formula, space group, theory, remark, result
orthorhombic Co₅Pt₄Ni, "Pmmm, #47", MACE-MPA-0 (machine-learned potential), without LO-TO splitting, highest phonon wavenumber at q = 0 (without LO–TO splitting) 241 cm⁻¹
tetragonal AuSnBi, "I4mm, #107", rev-vdW-DF2, doubtful, avg. Fermi velocity v_F 8.781 10⁵ m/s